{"compound": "gas-phase reaction e + TiCl2(OH)2 → OH⁺ + TiCl2(OH) + 2e", "method": "PBE0-D3(BJ)//ωB97X-D3(BJ)", "remark": "not checked against measurements", "thermochemical threshold Eth(0 K) [eV]": 17.22}
{"compound": "decomposition of adsorbed cyclo[C(CH2CH3)(SiI2)CHCHCHCH] to surface-bound ethylcyclopentadienyl and SiI2 on the silicon-terminated (011) face of IrSi (lattice constants b < a < c)", "method": "r²SCAN+rVV10//rev-vdW-DF2", "remark": "not checked against measurements", "reaction energy with each species adsorbed separately [eV]": 0.07}
{"compound": "amorphous hydrogenated silicon carbonitride (a-SiCN:H) containing 21 at.% hydrogen (Si46N32C26H28 model)", "system": "reaction Si-C + NH3 → Si-NH2 + H-C of one molecule with one Si-C bond, local geometry of one 1.96 Å bond selected for an energetically low transition state: target Si linked to 1 H and 3 C, outgoing C to 4 Si with back bonds at 87°, 99° and 117° to the reacting bond", "method": "rev-vdW-DF2 on r²SCAN+rVV10 geometries", "remark": "not checked against measurements; the glass is a bond-switching model; this glass's gap and easiest reactions may be those of defects", "E(pre-reaction complex) − E(empty glass) − E(free molecule) [eV]": -0.26}
{"compound": "TiC", "space_group": "Fm-3m, #225", "system": "Ag solute, rich conditions defined by equilibrium with the elemental solids or by vacancy formation energies falling to zero, other intermetallic or compound phases disregarded", "method": "optB86b-vdW on r²SCAN geometries", "remark": "the same calculation in r2SCAN missed its lab check", "Q (V_C mechanism, equilibrium, Ti-rich, from the most stable site) [eV]": 2.93, "C-rich equilibrium activation enthalpy of diffusion via V_C, with its most stable site as the zero of energy [eV]": 3.79}